Computed values

formula & space group & theory & formation energy from the elements [eV atom⁻¹] \\
\hline
CuZnAl & F$\bar{4}$3m & r2SCAN & -0.05 \\
ordered In$_{0.5}$Al$_{0.5}$Te & P6$_{3}$mc & r²SCAN+rVV10 & -0.43 \\
La$_{4}$Ga$_{6}$IF & R3m & r²SCAN+rVV10 & -1.31 \\
Y$_{2}$PtGe$_{6}$ & Cmce & r2SCAN & -0.66 \\
Os$_{2}$VGa & Fm$\bar{3}$m & r2SCAN & -0.32 \\
Cu6Au3Be2Zn4 & I4/mmm & r2SCAN & -0.10 \\
Rb$_{2}$CoSi$_{3}$O$_{9}$ & P6$_{3}$/m & r2SCAN & -2.40 \\
MnP$_{2}$O$_{7}$ & P2$_{1}$ & r²SCAN+U & -2.24 \\
Pr$_{3}$Si$_{2}$B$_{15}$ & Pmma & PBEsol & -0.45 \\
NiTi$_{13}$Sn$_{2}$O$_{32}$ & Immm & r²SCAN+U & -2.93 \\
Ru3Ga & C2 & r2SCAN & -0.12 \\
ZnNiSi$_{2}$O$_{6}$ & C2/c & r²SCAN+U & -2.44 \\